DFT results

crystal; space group; case; functional; ionization energy [eV]
monoclinic SrHfS4; P21, No. 4; (001) facet; r²SCAN+rVV10; 5.91